First-principles data

1. C10H9NO3 (#2): r²SCAN+rVV10 shifted to the HSE06 gap static refractive index n(0) 1.74, optical dielectric constant 3.04, real part of the complex refractive index at 589 nm 1.78, birefringence in the long-wavelength limit 0.322, refractive-index anisotropy at 589 nm 0.358, Abbe value 26
2. Cd2PCl (#122): r²SCAN+rVV10 shifted to the HSE06 gap static refractive index n(0) 2.36, optical dielectric constant 5.59, real part of the complex refractive index at 589 nm 2.71, birefringence in the long-wavelength limit 0.108, refractive-index anisotropy at 589 nm 0.100, lowest photon energy with direct absorption coefficient α_dir ≥ 1 μm⁻¹ 2.07 eV
3. RbK2AsBr6 (#146): r²SCAN+rVV10 shifted to the HSE06 gap static refractive index n(0) 1.91, optical dielectric constant 3.64, real part of the complex refractive index at 589 nm 2.00, birefringence in the long-wavelength limit 0.006, refractive-index anisotropy at 589 nm 0.006, Abbe value 13
4. NiZr4(PO4)6 (#7): r²SCAN+U shifted to the HSE06 gap static refractive index n(0) 1.68, optical dielectric constant 2.81, real part of the complex refractive index at 589 nm 1.70, birefringence in the long-wavelength limit 0.011, refractive-index anisotropy at 589 nm 0.011, Abbe value 47
5. Tl2SrCaBr6 (#146): r²SCAN shifted to the HSE06 gap with spin–orbit coupling static refractive index n(0) 1.89, optical dielectric constant 3.56, real part of the complex refractive index at 589 nm 1.94, birefringence in the long-wavelength limit 0.040, refractive-index anisotropy at 589 nm 0.046, Abbe value 22
6. SrTeSe2 (#6): r²SCAN+rVV10 shifted to the HSE06 gap static refractive index n(0) 3.02, optical dielectric constant 9.09, real part of the complex refractive index at 589 nm 3.63, birefringence in the long-wavelength limit 0.760, refractive-index anisotropy at 589 nm 1.384, lowest photon energy with direct absorption coefficient α_dir ≥ 1 μm⁻¹ 1.50 eV
7. Cs6UO6 (#148): r²SCAN shifted to the HSE06 gap with spin–orbit coupling static refractive index n(0) 1.86, optical dielectric constant 3.46, real part of the complex refractive index at 589 nm 1.90, birefringence in the long-wavelength limit 0.015, refractive-index anisotropy at 589 nm 0.019, Abbe value 30
8. C6HCl6N (#57): r²SCAN+rVV10 shifted to the HSE06 gap static refractive index n(0) 1.83, optical dielectric constant 3.37, real part of the complex refractive index at 589 nm 1.88, birefringence in the long-wavelength limit 0.328, refractive-index anisotropy at 589 nm 0.373, Abbe value 24
9. Rb2EuMgSb2 (#115): r²SCAN+rVV10 shifted to the HSE06 gap static refractive index n(0) 2.50, optical dielectric constant 6.26, real part of the complex refractive index at 589 nm 2.83, birefringence in the long-wavelength limit 0.082, refractive-index anisotropy at 589 nm 0.180, lowest photon energy with direct absorption coefficient α_dir ≥ 1 μm⁻¹ 1.71 eV
10. Cs2NaSb (#194): r²SCAN+rVV10 shifted to the HSE06 gap static refractive index n(0) 2.60, optical dielectric constant 6.77, real part of the complex refractive index at 589 nm 3.31, birefringence in the long-wavelength limit 0.086, refractive-index anisotropy at 589 nm 0.050, lowest photon energy with direct absorption coefficient α_dir ≥ 1 μm⁻¹ 1.36 eV
11. Nb2WO6 (#136): r²SCAN+U shifted to the HSE06 gap static refractive index n(0) 3.36, optical dielectric constant 11.3, real part of the complex refractive index at 589 nm 2.60, birefringence in the long-wavelength limit 0.798, refractive-index anisotropy at 589 nm 0.439, lowest photon energy with direct absorption coefficient α_dir ≥ 1 μm⁻¹ 0.89 eV
12. LaZn3As3 (#40): r²SCAN shifted to the HSE06 gap static refractive index n(0) 3.51, optical dielectric constant 12.3, real part of the complex refractive index at 589 nm 4.55, birefringence in the long-wavelength limit 0.030, refractive-index anisotropy at 589 nm 0.424, lowest photon energy with direct absorption coefficient α_dir ≥ 1 μm⁻¹ 1.52 eV
13. Mg3FeO4 (P21/m): r²SCAN+U shifted to the HSE06 gap static refractive index n(0) 1.82, optical dielectric constant 3.31, real part of the complex refractive index at 589 nm 1.85, birefringence in the long-wavelength limit 0.015, refractive-index anisotropy at 589 nm 0.017, Abbe value 38
14. RbKAuSb (Ama2): r²SCAN+rVV10 shifted to the HSE06 gap static refractive index n(0) 2.71, optical dielectric constant 7.32, real part of the complex refractive index at 589 nm 3.50, birefringence in the long-wavelength limit 0.582, refractive-index anisotropy at 589 nm 1.168, lowest photon energy with direct absorption coefficient α_dir ≥ 1 μm⁻¹ 1.94 eV
15. C16H17NO5 (P-1): r²SCAN+rVV10 shifted to the HSE06 gap static refractive index n(0) 1.76, optical dielectric constant 3.08, real part of the complex refractive index at 589 nm 1.80, birefringence in the long-wavelength limit 0.367, refractive-index anisotropy at 589 nm 0.412, Abbe value 23
16. Cs3Pu2ZrTe6 (#12): r²SCAN+rVV10 shifted to the HSE06 gap static refractive index n(0) 3.28, optical dielectric constant 10.7, real part of the complex refractive index at 589 nm 2.71, birefringence in the long-wavelength limit 1.571, refractive-index anisotropy at 589 nm 0.298, lowest photon energy with direct absorption coefficient α_dir ≥ 1 μm⁻¹ 0.60 eV
17. Tl3Bi2ScS6 (#12): r²SCAN+rVV10 shifted to the HSE06 gap static refractive index n(0) 3.24, optical dielectric constant 10.5, real part of the complex refractive index at 589 nm 3.90, birefringence in the long-wavelength limit 0.024, refractive-index anisotropy at 589 nm 0.041, lowest photon energy with direct absorption coefficient α_dir ≥ 1 μm⁻¹ 2.15 eV
18. Sm2DyErN4 (#10): r²SCAN shifted to the HSE06 gap static refractive index n(0) 3.30, optical dielectric constant 10.9, real part of the complex refractive index at 589 nm 2.82, birefringence in the long-wavelength limit 0.024, refractive-index anisotropy at 589 nm 0.015, lowest photon energy with direct absorption coefficient α_dir ≥ 1 μm⁻¹ 0.96 eV
19. K2RuTe3O12 (#166): r²SCAN shifted to the HSE06 gap static refractive index n(0) 2.03, optical dielectric constant 4.13, real part of the complex refractive index at 589 nm 2.16, birefringence in the long-wavelength limit 0.174, refractive-index anisotropy at 589 nm 0.289, lowest photon energy with direct absorption coefficient α_dir ≥ 1 μm⁻¹ 2.37 eV
20. Na4Au2BiP (#38): r²SCAN shifted to the HSE06 gap static refractive index n(0) 3.62, optical dielectric constant 13.1, real part of the complex refractive index at 589 nm 3.62, birefringence in the long-wavelength limit 1.575, refractive-index anisotropy at 589 nm 2.254, lowest photon energy with direct absorption coefficient α_dir ≥ 1 μm⁻¹ 1.00 eV
21. TlSc(SeO4)2 (#12): r²SCAN shifted to the HSE06 gap static refractive index n(0) 1.76, optical dielectric constant 3.10, real part of the complex refractive index at 589 nm 1.79, birefringence in the long-wavelength limit 0.036, refractive-index anisotropy at 589 nm 0.037, Abbe value 38
22. NaNiRhCl6 (#163): r²SCAN+U shifted to the HSE06 gap static refractive index n(0) 1.95, optical dielectric constant 3.78, real part of the complex refractive index at 589 nm 2.01, birefringence in the long-wavelength limit 0.072, refractive-index anisotropy at 589 nm 0.088, Abbe value 19
23. Ca2YBiO6 (#146): r²SCAN shifted to the HSE06 gap static refractive index n(0) 1.98, optical dielectric constant 3.92, real part of the complex refractive index at 589 nm 2.04, birefringence in the long-wavelength limit 0.034, refractive-index anisotropy at 589 nm 0.037, Abbe value 21
24. LiAgCaCl4 (#74): r²SCAN shifted to the HSE06 gap static refractive index n(0) 1.72, optical dielectric constant 2.97, real part of the complex refractive index at 589 nm 1.75, birefringence in the long-wavelength limit 0.039, refractive-index anisotropy at 589 nm 0.043, Abbe value 41